DFT results

formula & space group & method & remark & result \\
\hline
Ba$_{2}$Re$_{6}$S$_{11}$ & R$\bar{3}$c & r2SCAN & - & shear modulus 33.5 GPa; Young's modulus 85.3 GPa; Poisson ratio 0.27; density 7.31 g/cm³; hydrostatic bulk modulus 59.5 GPa; universal anisotropy index 0.43 \\
K$_{2}$Pu$_{2}$S$_{6}$U & C2/m & r²SCAN+rVV10 & - & energy of formation -1.91 eV/atom \\
HfRhSc & P4/nmm & r2SCAN & metallic, and in good metals electrons carry most of the heat & bulk over shear modulus 2.42; longitudinal sound speed 4.37 km/s; transverse sound speed 2.25 km/s; mean sound speed 2.52 km/s; Debye temperature 282 K; minimum lattice thermal conductivity 0.70 W/(m K) \\
In$_{2}$La$_{3}$Mg & P$\bar{3}$m1 & r2SCAN & - & permittivity at 633 nm (ε1) -0.78; permittivity at 633 nm (ε2) 23 \\